Calculations on CsInMo2O8 (P-3m1) (+2.4% strain applied along the [11-20] axis) with LAK (remark: doubtful) yield a hole eff. mass (directional harmonic avg.) of 3.784 mₑ.

With GGA-PBEsol, we obtain for K2NiF4-type Ca2GeO4 (I4/mmm) (+1.5% biaxial strain in the (001) plane) a hole eff. mass (directional harmonic avg.) of 1.230 mₑ, a strain energy per atom of 3.838 meV/atom and an avg. in-plane stress (+ = tension) of 3.508 GPa.